First-principles data

amorphous Hf58Y33Si9 oxynitride with 22% N
functional: r2SCAN+rVV10
remark: a learned potential made the glass
mass density (ρ): 7.710 g cm⁻³
Young modulus: 133 GPa
average cation coordination number: 6.04
average distance between bonded atoms: 2.175 angstrom
energy of formation ΔEf: -3.24 eV atom⁻¹

amorphous In31Ga25Al24Sn20 oxide
functional: DFT (r2SCAN)
remark: a learned potential made the glass
static dielectric constant: 12.4

non-crystalline Sb38Te62 (at.%)
functional: r2SCAN with HSE06's shift
remark: a learned potential made the glass
n (λ = 1550 nm): 5.216

amorphous Sb28Ge10Se42S20
functional: DFT (r2SCAN)
remark: a learned potential made the glass
static dielectric constant: 18.1

amorphous Sn71Zr15Zn14 oxide
functional: r2SCAN+rVV10
remark: a learned potential made the glass
mass density (ρ): 6.278 g cm⁻³
Young modulus: 125 GPa
average cation coordination number: 5.79
average distance between bonded atoms: 2.071 angstrom
energy of formation ΔEf: -2.01 eV atom⁻¹

non-crystalline Ge23Si6Se71 (at.%)
functional: r2SCAN+rVV10
remark: a learned potential made the glass
mass density (ρ): 3.984 g cm⁻³
Young modulus: 13.1 GPa
average CN: 2.58
average distance between bonded atoms: 2.361 angstrom
energy of formation ΔEf: -0.211 eV atom⁻¹

amorphous In50Sn27Ga14Al9 oxide
functional: DFT (r2SCAN)
remark: a learned potential made the glass
static dielectric constant: 15.0

non-crystalline Hf0.68Zr0.17Al0.1Si0.05O0.78N0.78
functional: r2SCAN with HSE06's shift
remark: a learned potential made the glass
calculated Tauc bandgap Eg: 3.23 eV
n (λ = 633 nm): 2.436

non-crystalline (Al2O3)0.231(SiO2)0.462(Y2O3)0.2(P2O5)0.108
functional: r2SCAN with HSE06's shift
remark: a learned potential made the glass
calculated Tauc bandgap Eg: 6.49 eV
n (λ = 633 nm): 1.656

non-crystalline (Ta2O5)0.439(ZrO2)0.561
functional: r2SCAN with HSE06's shift
remark: a learned potential made the glass
calculated Tauc bandgap Eg: 4.71 eV
n (λ = 633 nm): 2.131

non-crystalline As17Sb27Te50Se6 (at.%)
functional: r2SCAN with HSE06's shift
remark: a learned potential made the glass; this method failed a lab check: Tauc gap, between like materials
calculated Tauc bandgap Eg: 0.708 eV

non-crystalline Ge22Sb6Te72 (at.%)
functional: r2SCAN+D3
remark: a learned potential made the glass
per-atom formation energy: 0.0540 eV atom⁻¹

non-crystalline (HfO2)0.468(ZrO2)0.363(La2O3)0.17
functional: DFT (r2SCAN)
remark: a learned potential made the glass
static dielectric constant: 22.8

non-crystalline C64Si31N5 (ρ = 2.458 g/cm³)
functional: r2SCAN+rVV10
remark: a learned potential made the glass
Young modulus: 211 GPa
average CN: 3.45
average distance between bonded atoms: 1.752 angstrom
energy of formation ΔEf: 0.360 eV atom⁻¹
hydrostatic stress (compression positive): -3.7 GPa

non-crystalline (Al2O3)0.589(La2O3)0.28(TiO2)0.131
functional: r2SCAN+rVV10
remark: a learned potential made the glass
mass density (ρ): 4.324 g cm⁻³
Young modulus: 104 GPa
average cation coordination number: 5.21
average distance between bonded atoms: 2.090 angstrom
energy of formation ΔEf: -3.41 eV atom⁻¹

non-crystalline Si0.7Al0.3O0.457N0.928
functional: r2SCAN with HSE06's shift
remark: a learned potential made the glass
calculated Tauc bandgap Eg: 4.89 eV
n (λ = 633 nm): 1.893

non-crystalline Si0.72Ca0.17Y0.11O0.906N0.579
functional: r2SCAN+rVV10
remark: a learned potential made the glass
mass density (ρ): 3.106 g cm⁻³
Young modulus: 120 GPa
average cation coordination number: 4.56
average distance between bonded atoms: 1.945 angstrom
energy of formation ΔEf: -2.37 eV atom⁻¹

amorphous Hf53Y38Zr9 oxynitride with 23% N
functional: r2SCAN+rVV10
remark: a learned potential made the glass
mass density (ρ): 7.616 g cm⁻³
Young modulus: 128 GPa
average cation coordination number: 6.08
average distance between bonded atoms: 2.197 angstrom
energy of formation ΔEf: -3.28 eV atom⁻¹

non-crystalline Si0.54Al0.46O0.795N0.65
functional: r2SCAN with HSE06's shift
remark: a learned potential made the glass
calculated Tauc bandgap Eg: 5.00 eV
n (λ = 633 nm): 1.816

amorphous As27Se68S5
functional: r2SCAN with HSE06's shift
remark: a learned potential made the glass
n (λ = 1550 nm): 2.747

non-crystalline Ge23As19Te58 (at.%)
functional: r2SCAN+D3
remark: a learned potential made the glass
per-atom formation energy: 0.0748 eV atom⁻¹

amorphous Si36Se50S14
functional: r2SCAN with HSE06's shift
remark: a learned potential made the glass
n (λ = 1550 nm): 2.112

non-crystalline (SnO2)0.824(Ga2O3)0.07(SiO2)0.107
functional: DFT (r2SCAN)
remark: a learned potential made the glass
static dielectric constant: 13.9

a-Hf-Mg-O-N (cation ratio Hf:Mg = 77:23, N/(N+O) = 0.05)
functional: r2SCAN with HSE06's shift
remark: a learned potential made the glass
calculated Tauc bandgap Eg: 4.80 eV
n (λ = 633 nm): 2.055